Simulation summary

Crystal	Symmetry	Theory	Computed min. direct gap [eV]	Computed E<sub>g</sub>^SOC [eV]
Rb1 S2	I-42d	HSE06	3.01	3.00